| crystal | space group | method | result |
|---|---|---|---|
| tetragonal CuNaSe | P4/nmm, No. 129 | r2SCAN meta-GGA | mean on site force constant (Na) 38 N/m; mean on site force constant (Cu) 31 N/m; mean on site force constant (Se) 89 N/m |
| tetragonal thorium oxytelluride (ThOTe) | P4/nmm, No. 129 | r²SCAN+rVV10 | mean on site force constant (Th) 191 N/m; mean on site force constant (O) 118 N/m; mean on site force constant (Te) 106 N/m |